1. AlI3 adsorbed on α-cristobalite SiO2(101) with 4.9 single silanols per nm², coverage 0.61 per nm², intact: r²SCAN+rVV10 (remark: this method missed its lab check; counts from the monomer, though the vapour can be largely dimers) adsorption energy (negative if bound) -1.70 eV